Simulation summary

We ran HSE on monoclinic Nb₂O₂F₃ in C2/c and found that its calculated VBM–CBM gap is 0.0 eV. When tetragonal Pt₃Ag₂ in I4/mmm is calculated with EAM (force field), the Hill-averaged shear modulus G_H is 47.92 GPa, the VRH Young's modulus is 130.2 GPa, the C11 is 273.5 GPa, the C12 is 115.3 GPa, the C13 is 125.9 GPa and the C33 is 158.1 GPa. When trigonal Pd₂Ag₇ in P-31m is calculated with r²SCAN+SOC (remark: doubtful: it includes the strain energy of another functional's geometry), the formation energy per atom is 0.0 eV atom⁻¹. We ran MACE-MPA-0 (machine-learned potential) on monoclinic Fe₂Pt₂PdNi₂ in C2/m (remark: without LO-TO splitting) and found that its highest Γ-point phonon frequency is 219 cm-1. When W substituting for Ta (site 1 of 2) in 6R-TaSe2 in R3m (1 in 8) is calculated with rVV10, the ΔE_sub is 1.6 eV. When the (010) surface of BaMgSi in Pnma (7.1 Å film) is calculated with GGA-PBEsol, the surface energy σ is 0.8 J/m^2. When monoclinic Pd₂Au₅Ag₂ in C2/m is calculated with GGA-PBEsol, the volume per atom is 16 A^3/atom. We ran r²SCAN+SOC on the (11-20) surface of Mo2C in R-3m (10.4 Å film) and found that its surface energy σ is 3.4 J/m^2. We ran HSE on Ag substituting for Li in LiLa2FeO6 in R-3 (1 in 4) (remark: not the ground state) and found that its ΔE_sub is 4.8 eV. When the cubic Y₃Fe₄Ga₄ (001) surface in I-43m (thickness t = 3.6 Å) is calculated with r²SCAN, the work function is 4.6 eV. When a neutral Zr vacancy in ZrMnRh2 in Fm-3m (32-atom cell, from the pure elements) is calculated with r²SCAN, the E_form is 3.8 eV. We ran r²SCAN on a neutral W-on-Be antisite (site 2 of 2) in C14 Be2W in P63/mmc (36-atom cell) and found that its density of states N(E) averaged over approximately E_F ± 0.4 eV is 0.282 states/eV per atom.